DFT results

At the r2SCAN+rVV10//rev-vdW-DF2 level, SiBr3* → SiBr2* + Br* on Si-terminated TiSi(210) (b < c < a) (remark: the same calculation in rev-vdW-DF2 missed its lab check) shows an activation barrier from the adsorbed reactant of 0.11 eV.
At the rev-vdW-DF2 level, SiH3F* → SiH2F* + H* on the Si-terminated C54-TiSi2(111) surface (remark: this method missed its lab check; DFT didn't follow the whole path; the saddle is mainly another motion than the bond's breaking) shows an activation barrier from the adsorbed reactant of 0.23 eV and an energy of the transition state relative to the gas-phase reactant of -0.22 eV.